First-principles data

formula; case; functional; remark; result
monoclinic (P21/c) HfO2; clamped to the polar phase's (111) plane at -1% biaxial strain, in its own lowest orientation; DFT (LDA); "not checked against measurements; the monoclinic phase is strongly distorted"; "mean static permittivity (at fixed strain) 20.5; static permittivity normal to the film (at fixed strain, with its long axis at about 55° to the film's normal, its twofold axis at about 55° to the film's normal and the normal within its acute angle) 19.3; mean optical permittivity 4.96; lowest principal static permittivity (at fixed strain) 14.9; middle principal static permittivity (at fixed strain) 20.1; highest principal static permittivity (at fixed strain) 26.6"
β-Si₃N₄(0001) surface terminated with 6.0 NH₂ and 6.0 NH per nm²; "gain peak (mostly the scissor of NH2 bonded to two Si) in the infrared difference spectrum (after less before, reacting groups only, field normal to the surface, 20 cm-1 line width) of the step N-MoF5* + N2H4 → N-MoF4(NHNH2)* + HF (earlier: MoF6 binds at N-H and loses F as HF; one surface proton had also moved), A_cell = 1.5 nm²"; r2SCAN+rVV10; "such values missed their lab check in r2SCAN+rVV10; the product may have lower forms"; harmonic wavenumber 1575 cm-1